RPBE predicts that hexagonal WC [P-6m2] has a resistivity times mean free path, ρλ (along c) of 28.71 10⁻¹⁶ Ω m².

PBEsol gives Ta2Be [I4/mcm] a resistivity times mean free path, ρλ (along c) of 7.169 10⁻¹⁶ Ω m².

PBEsol predicts that ZrHf2C3 [P-3m1] (on the lattice of ZrTa2C3) has a resistivity times mean free path, ρλ (along c) of 28.40 10⁻¹⁶ Ω m².

PBE+D3(BJ) predicts that Tl [P6_3/mmc] has a resistivity times mean free path, ρλ (along c) of 8.902 10⁻¹⁶ Ω m².

PBEsol gives RuMoN [P4/nmm] (remark: doubtful) a resistivity times mean free path, ρλ (along c) of 26.36 10⁻¹⁶ Ω m².

PBEsol gives BaIr2P2 [I4/mmm] a resistivity times mean free path, ρλ (along c) of 13.84 10⁻¹⁶ Ω m².

PBE predicts that hexagonal TiB2 has a resistivity times mean free path, ρλ (along c) of 27.44 10⁻¹⁶ Ω m².

PBE predicts that HfRuNiSi2 [I-4m2] has a resistivity times mean free path, ρλ (along c) of 8.904 10⁻¹⁶ Ω m².

PBEsol gives VTaHfC3 [P3m1] (fixed VTaNbC3 cell) a resistivity times mean free path, ρλ (along c) of 17.94 10⁻¹⁶ Ω m².

PBEsol gives YRh2Ge2 [I4/mmm] a resistivity times mean free path, ρλ (along c) of 10.84 10⁻¹⁶ Ω m².

PBEsol gives WNb2CN2 [P-6m2] a resistivity times mean free path, ρλ (along c) of 141.6 10⁻¹⁶ Ω m².

PBE predicts that WNbGe2Si2 [P4mm] has a resistivity times mean free path, ρλ (along c) of 55.78 10⁻¹⁶ Ω m².

PBE predicts that WMo2 [I4/mmm] has a resistivity times mean free path, ρλ (along c) of 6.665 10⁻¹⁶ Ω m².

PBE gives HfNb2CN2 [I4mm] a resistivity times mean free path, ρλ (along c) of 108.6 10⁻¹⁶ Ω m².

PBE+D3(BJ) gives HfTe2 [P-3m1] a resistivity times mean free path, ρλ (along c) of 87.47 10⁻¹⁶ Ω m².

PBE gives HfZr2C3 [P-3m1] a resistivity times mean free path, ρλ (along c) of 29.77 10⁻¹⁶ Ω m².

PBE gives BiCu [P6_3/mmc] a resistivity times mean free path, ρλ (along c) of 8.977 10⁻¹⁶ Ω m².

PBE gives Li3Ga2 [R-3m] a resistivity times mean free path, ρλ (along c) of 18.66 10⁻¹⁶ Ω m².

PBEsol gives CaCu2Ge2 [I4/mmm] a resistivity times mean free path, ρλ (along c) of 9.337 10⁻¹⁶ Ω m².

PBE predicts that RuMo [P3m1] has a resistivity times mean free path, ρλ (along c) of 14.29 10⁻¹⁶ Ω m².

PBEsol predicts that AuAg2Sn [P-6m2] has a resistivity times mean free path, ρλ (along c) of 12.21 10⁻¹⁶ Ω m², a Poisson's ratio (Hill average) of 0.433, a longitudinal speed of sound in a polycrystal of 3.151 km/s, a transverse speed of sound in a polycrystal of 1.079 km/s and an elastic Debye temperature of 137.5 K.

PBE predicts that LuNi2B2C [I4/mmm] has a resistivity times mean free path, ρλ (along c) of 9.798 10⁻¹⁶ Ω m².

PBE gives SrGa4 [I4/mmm] a resistivity times mean free path, ρλ (along c) of 43.12 10⁻¹⁶ Ω m².

PBEsol predicts that AgCuAl3 [P3m1] has a resistivity times mean free path, ρλ (along c) of 13.71 10⁻¹⁶ Ω m².